DFT results

- amorphous InGaZnO_x (In/Ga/Zn molar ratio 2/3/1), O atom (bonded to 2 Ga and 1 Zn; to 2 Ga and 2 Zn without the defect; 2.59 Å from the defect) at interstitial H (charge -1; as H on metal; nearest metals Zn at 1.6 Å, Ga at 2.6 Å, Ga at 2.7 Å, Ga at 3.1 Å and Ga at 3.1 Å): HSE06 on r²SCAN geometries (remark: such values missed their lab check; a learned potential made the glass; usually not the lowest form at this charge) C_Q(¹⁷O) 5.09 MHz
- P(O)(OH)2(OP(O)(OH)2) + H2O → 2 H3PO4 in water, un-ionized molecules at 1 M in pure water, without explicit solvation: DLPNO-CCSD(T)/CBS//B3LYP-D4 plus ωB97M-V/SMD solvation (remark: checked against only a few measurements) ΔG_rxn at 25 °C -26.2 kJ mol⁻¹
- fluorinated α-Al2O3(0001), with 15.3 F per nm², ligand transfer F* + CCl4 → Cl* + CFCl3, which hands Cl to a top Al atom (originally bonded to 3 O and 3 F), 1.37 nm² cell: transition-state theory on HSE06-D3(BJ)//r²SCAN+rVV10 (remark: r2SCAN+rVV10 missed its lab check on barriers; a lower path may exist; a surface atom is also pulled from its site; the products lie above the transition state) log10 of the reaction rate per free site (s⁻¹) from the gas at 1 Torr and 150 °C -28.9, log10 of the reaction rate per free site (s⁻¹) from the gas at 1 Torr and 250 °C -22.7, log10 of the reaction rate per free site (s⁻¹) from the gas at 1 Torr and 350 °C -18.6, log10 of the first-order rate constant in s⁻¹ for reaction of the adsorbed reactant at 150 °C -22.1, log10 of the first-order rate constant in s⁻¹ for reaction of the adsorbed reactant at 250 °C -15.3, log10 of the first-order rate constant in s⁻¹ for reaction of the adsorbed reactant at 350 °C -10.7
- adlayer of atomic F on Si-terminated PtSi(011) (axes b < a < c), supercell area of 1.58 nm²: RPBE//rev-vdW-DF2 (remark: not checked against measurements) integral formation energy per adsorbate at 0.6 nm⁻², referred to gaseous F2 -4.32 eV, integral formation energy per adsorbate at 2.5 nm⁻², referred to gaseous F2 -4.33 eV, integral formation energy per adsorbate at 5.1 nm⁻², referred to gaseous F2 -4.33 eV
- the gas-phase reaction Al(iPr-amd)(CH3)2 → Al(CH3CH(CH3)NC(CH2)NCH(CH3)CH3)(CH3) + CH4, iPr-amd: N,N'-diisopropylacetamidinate: rev-vdW-DF2//PBE0-D3(BJ) (remark: the same calculation in ωB97M-V missed its lab check on main-group barriers) Eyring activation enthalpy at 298 K (single step) 227.2 kJ mol⁻¹
- Ni2Al3(02-21) surface [P-3m1], outer planes as cut: Ni/Ni/Al/Al2 at depths of 0.0/0.1/0.8/0.9 Å, axes: 4.0 × 4.0 × 4.9 Å: r²SCAN+rVV10//rev-vdW-DF2 (remark: not checked against measurements) surface energy per unit area (at mid-range chemical potentials) 2.86 J m⁻²
- amorphous Ga-Zn oxide (Ga:Zn = 5:1), Ga atom (neighbours O at 1.84, 1.93, 2.10, 2.15 and 2.26 Å; H at 1.68 Å; nearest metal Ga at 2.93 Å; 1.68 Å from the defect) at interstitial H (charge -1; as H on metal; nearest metals Ga at 1.7 Å, Ga at 2.0 Å, Ga at 2.2 Å, Ga at 2.7 Å and Ga at 2.9 Å): HSE06 ΔSCF on r²SCAN geometries (remark: not checked against measurements; a learned potential made the glass; usually not the lowest form at this charge; without the cell's charged background, about 0.2 eV higher per unit of positive charge) gallium 2p core-level binding energy minus its mean value in the film without defects -0.40 eV
- Σ57 [1-10] symmetric tilt grain boundary on the (227) plane of body-centred cubic W: RPBE (remark: not checked against measurements) W_sep (work of separation) 4.60 J m⁻²
- monoclinic HfO2 [P2_1/c], vacancy-vacancy pair (V_Hf–V_O), charge -1, spin 1/2, on the O site with 3 Hf at a mean 2.08 Å, about C1 symmetry, nucleus: Hf with 7 O at 2.04 to 2.26 Å, 4.6 Å from the atom with the most spin: PBEsol on HSE06 geometries (remark: this charge is never the stable one) Voronoi spin population of the atom 0.002 electrons
- α-quartz SiO2 [P3221], Sn on Si's site next to interstitial F, charge 0, spin 1/2, about C1 symmetry, nucleus: F with 1 Sn at 2.02 Å and 1 O at 2.06 Å, part of the defect, 2.06 Å from the atom with the most spin: PBEsol on HSE06 geometries (remark: HSE06, which gave the structure, may spread the hole too far; in a test radical the isotropic part was over 25% off the all-electron value) ¹⁹F isotropic hfc constant 143 MHz, anisotropic hf coupling A_aniso of ¹⁹F (A∥ = A_iso + 2A_aniso) 542 MHz
- monoclinic ZrO2 [P2_1/c], Rh-on-Zr substitution (Rh_Zr), minimum-energy configuration at every charge state: hybrid DFT (HSE06) (remark: not checked against measurements) lowest principal elastic dipole moment at charge -1 and E_F = E_v (positive sign: defect expands the lattice) -8.4 eV, middle principal elastic dipole moment at charge -1, Fermi level at VBM (sign convention: positive expands the crystal) -2.5 eV, elastic dipole tensor, max. principal value (q = -1, E_F at VBM, > 0 for expansion) 4.1 eV
- borophosphosilicate glass with three B and two P to 14 Si (modelled as Si28B6P4O75), reaction P=O + H2O → P(OH)-OH of one molecule with one P=O bond, at one 1.46 Å bond picked for a low product, with the attacked P bonded to 4 O, and the double bond's O to 1 P: r²SCAN on r²SCAN+rVV10 geometries (remark: barely checked against measurements; the glass is a bond-switching model; probably about 0.2 eV too low, to judge by coupled cluster on molecules) E_TS (vs. free gas + empty glass) 1.61 eV
- bare Ru(0001), RuO4 adsorbed on a full inhibitor layer of benzotriazole (bound by benzotriazole → C6H5N3*; 1.9 per nm²), less one molecule per cell,, 1.57 nm² cell: rev-vdW-DF2//r²SCAN+rVV10 (remark: not checked against measurements; its electronic state is in doubt) adsorption energy of the intact molecule, negative when bound -3.89 eV
- GaAl7N8 [Cm], interstitial O, an ordered alloy: DFT (r2SCAN) QTAIM charge of the O atom with the defect in the +1 charge state -1.08 e, QTAIM charge of the O atom with the defect in the 0 charge state -1.14 e, QTAIM charge of the O atom with the defect in the -2 charge state -1.76 e
- the reaction BH2OH* → BH2* + OH* on Mo(321): harmonic transition-state theory on RPBE//rev-vdW-DF2 lg(k_fwd/s⁻¹) at 200 °C 10.3, lg(k_fwd/s⁻¹) at 300 °C 10.8, lg(k_fwd/s⁻¹) at 400 °C 11.2, log10 of the reverse rate constant in s⁻¹ at 300 °C, per site at unit coverages -0.3, log10 of the reactive sticking coefficient at 300 °C 0.0
- wurtzite-type AlN with erbium substituted on 33.3% of the cation sites, stress-free, one Al32Er16N48 SQS, homogeneous ferroelectric reversal along the path through the layered-hexagonal nonpolar reference: HSE06 on r²SCAN+rVV10 geometries (remark: not checked against measurements) polarisation switching barrier 201.0 meV per formula unit
- the gas-phase reaction HfMeCl3 → HfMeCl2 + Cl: r²SCAN-D4//PBE0-D3(BJ) (remark: not checked against measurements) bond dissociation enthalpy at 298 K 523.5 kJ mol⁻¹
- amorphous InGaZnO4 of low density (4.75 g/cm³), In atom (bonded to 5 O at 2.07 to 2.30 Å), defect-free, quenched sample 5: DFT (r2SCAN) (remark: such values missed their lab check, which had only other elements; a learned potential made the glass) ¹¹⁵In nuclear quadrupole coupling constant (C_Q) -209 MHz, η (EFG) 0.73
- diamond cubic Si [Fd-3m], Ga-vacancy pair (Ga_Si–V_Si), spin-1/2 center with charge 0, near-Cs symmetry: hybrid DFT (HSE06) total spin-up minus spin-down population of the Ga atoms 0.00 electrons, total spin-up minus spin-down population of the Si atoms 1.00 electrons
- B4 ZnO, Bi-on-Zn substitution (Bi_Zn), direction-averaged, q = +1, n_def = 1e20 cm⁻³, carrier-phonon scattering not included: HSE06 (partly with r²SCAN force constants) + T-matrix and Boltzmann transport (remark: the same calculation in r2SCAN missed its lab check on dopants that give free carriers; the defect's scattering is probably a little low) LTC at 300 K with the defect modelled solely by changes in interatomic force constants 28.4 W/m-K
- monoclinic (P21/c) HfO2 with La on 18.8% of the cation sites and compensating vacancies on 4.69% of the O sites, stress-free, one quasi-random Hf26La6O61 cell: DFT (LDA) (remark: not checked against measurements; the polar phase is strongly distorted) relative energy with respect to the ferroelectric Pca2_1 phase 21.7 meV per formula unit
- vacant O site near the boundary between non-crystalline Al2O3 and non-crystalline In3GaZn2O8, 1.4 Å into the amorphous Al2O3 from interface 2, total charge +2, reaction: H in the O vacancy + H on a nearby anion → the vacancy + H2: HISS + transition-state theory with a kT/h prefactor (remark: one path at one site in one model; the reactants have a lower arrangement; not checked against measurements) order of magnitude, log10(k/s⁻¹), of the forward rate with zero-point vibrational energy correction at 125 °C -2.9, order of magnitude, log10(k/s⁻¹), of the forward rate with zero-point vibrational energy correction at 400 °C 3.8
- C vacancy near the interface of SiO2 on 4H-SiC(11-20), 4H-SiC region, 6.8 Å from interface no. 2, 4 Si in the site's first coordination shell: hybrid DFT (HSE06) (remark: one site in one model; this method missed its lab check) defect level (+1/0) above E_V of a-SiO2 3.75 eV, energy from the +1/0 transition level up to the amorphous SiO2 CBM 3.72 eV, ε(0/-2) − E_VBM, 4H-SiC 2.76 eV, E_CBM − ε(0/-2) in 4H-SiC 0.37 eV, defect level (0/-2) above E_V of a-SiO2 4.90 eV, energy from the 0/-2 transition level up to the amorphous SiO2 CBM 2.57 eV
- bare Ge(100), with buckled dimers (p(2×2)), etch step F2(g) → 2 F (each on 1 Ge) (F2 breaking its F-F bond), 1.28 nm² cell: r²SCAN+rVV10 (remark: not checked against measurements; no saddle was found) activation energy barrier with the start of the path taken as zero 0.00 eV
- near-interface N dangling bond back-bonded to two Si for Si3N4 on polar Al0.25Ga0.75N faces, 3.3 Å into the amorphous Si3N4 from interface 2, the N face, (000-1), of Al0.25Ga0.75N against Si3N4, total charge 0, reaction: N• + H2 → N-H + H: hybrid DFT (HSE06) (remark: one path at one site in one model; the released atom ends up bonded, not free; an end point may not be fully relaxed; more than one step, with one saddle converged; not checked against measurements) ΔE_TS vs. DB⁰ + H2(g) 1.01 eV
- an N vacancy near the interface of SiO2 on GaN(1-100), 4.4 Å into the GaN from interface 2, at a site bonded to 4 Ga: hybrid DFT (HSE06) (remark: one site in one model; this method missed its lab check) position of the vertical +1 → 0 level above the top of the valence band of GaN 3.65 eV, E_relax after vertical transition (+1 → 0) 0.68 eV, position of the vertical 0 → +1 level above the top of the valence band of GaN 2.15 eV, E_relax after vertical transition (0 → +1) 0.82 eV, mass-weighted distortion ΔQ (+1/0) 3.5 amu^½ Å
- aqueous reaction in which the HO2⁻ anion oxidizes the silicon–tin bond of the SiGeSn model cluster SiH3-SnH3, 3 extra explicit H2O, [etchant] = 1 M, multistep oxidation pathway: PBE0-D3(BJ)/SMD//B3LYP-D4 (remark: this method missed its lab check) reactant-complex free energy at 25 °C, referenced to the free reactants 16.2 kJ mol⁻¹, first transition-state free energy referenced to the reactants at infinite separation (silicon–oxygen bond formation, 25 °C) 32.9 kJ mol⁻¹, ΔG of the adduct intermediate with respect to the separate reactants at 25 °C 21.5 kJ mol⁻¹, ΔG(TS2) vs. separated reactants (Sn–O forming, Si–Sn and O–O breaking, H transfer, 25 °C) 36.4 kJ mol⁻¹, Gibbs free energy of the product complex relative to the separated reactants at 25 °C -391.4 kJ mol⁻¹
- bond-breaking step that turns adsorbed CNH into adsorbed CN plus hydrogen adatom on N/Ti-terminated TiN(100): rev-vdW-DF2 N-H bond length in the transition state (breaking bond) 1.20 Å, TS imaginary mode frequency with a frozen slab (absolute value) 642 1/cm, Q_ads^TS (Bader, net) -0.21 e, ZPE difference between transition state and initial state -0.22 eV
- TaBe12 [I4/mmm], crystal structure from r2SCAN: HSE06 + Boltzmann transport with a constant mean free path (remark: not checked against measurements) transverse orbital magnetoresistance Δρ/ρ at Bλ = 100 T nm (averaged over three axes) 2.5 %, transverse orbital magnetoresistance Δρ/ρ at Bλ = 1000 T nm (averaged over three axes) 47 %, orbital magnetoresistance with field parallel to current (average of three axes, B times mean free path = 100 T nm) 1.1 %, orbital magnetoresistance with field parallel to current (average of three axes, B times mean free path = 1000 T nm) 27 %
- gaseous GeHF⁺, doublet, cation of: fluorogermylene: ωB97X-D3(BJ) d(Ge–H) 1.594 Å, d(Ge–F) 1.679 Å, F–Ge–H angle 112 deg
- the gas-phase dissociative ionization e⁻ + Ni(OH)2 → Ni(OH) + OH⁺ + 2 e⁻: CCSD(T)//ωB97X-D3(BJ) (remark: not checked against measurements; spin-contaminated) reaction threshold energy from thermochemistry at 0 K 17.14 eV
- amorphous In-Ga-Zn oxide (In:Ga:Zn = 5:1:6), Zn atom (bonded to 4 O at 1.92 to 2.03 Å), defect-free, quenched sample 4: HSE06 on r²SCAN geometries (remark: such values missed their lab check; a learned potential made the glass) ⁶⁷Zn quadrupole coupling constant (C_Q) 16.2 MHz